{"formula": "AgTi₃S₆", "sg": "P3̄1c, no. 163", "case": "neutral Ti self-interstitial, 40-atom cell", "xc": "optB88-vdW", "near-Fermi-level density of states (DOS, window half-width ≈ 0.4 eV) [states/eV per atom]": 0.601}